Simulation summary

[r²SCAN] ordered ZnGeAs0.5P1.5 (C2): average volume per atom = 21 Å³/atom
[LDA] zincblende BiGa, (110) surface, film thickness 8.9 Å (remark: doubtful: the gap is so narrow that the bands may be crossed or inverted): calculated direct band gap = 0.224 eV